Computed values

At the revTPSS level, Ba<sub>2</sub>SrV<sub>2</sub>O<sub>8</sub> [R-3m] (remark: doubtful: the cell and its end members may not have kept one structure) shows an energy of mixing from Ba3V2O8 and Sr3V2O8 in the R-3m structure of 14.98 meV/atom.